Calculated properties

TASK run on Y2O2Se (P-3m1), -1% uniaxial deformation along [11-20] finished: computed band gap = 3.44 eV